Calculated properties

rev-vdW-DF2//r2SCAN+rVV10 gives the reaction H2(g) + Cl* → H* + HCl(g) (exchange with a surface group; the molecule's H atom bonds to the surface group's Cl atom, and the rest of the molecule stays on the surface) at a surface In atom on otherwise clean InN(10-10) surface (a neighbouring N bears H, 1.61 nm² cell) (remark: not checked against measurements; the saddle may be that of another motion) an activation barrier (from the adsorbed state) of 1.08 eV, a transition-state energy (relative to the separated reactants) of 0.97 eV, a reverse barrier (from the adsorbed products) of 0.02 eV and an overall barrier (largest rise from any state to a later one, desorption included) of 1.31 eV.
ωB97M-V//r2SCAN+rVV10 predicts that the etch step *HfF4 + HF(g) → *HfF4-F + H (on 1 O) (HF splitting its H-F bond) on fluorine-terminated m-HfO2(-111) with a F surface density of 18.3 nm⁻² (at a site where one Hf atom starts bonded to O at 1.96, O at 1.98, O at 2.22, F at 2.01, F at 2.05, F at 2.14, F at 2.34 Å, 1.31 nm² cell) (remark: not checked against measurements; the surface is metastable, as it has a lower form) has an activation barrier (from the adsorbed state) of 1.33 eV, a transition-state energy (relative to the separated reactants) of 0.60 eV and a reverse barrier (from the adsorbed state) of 0.39 eV.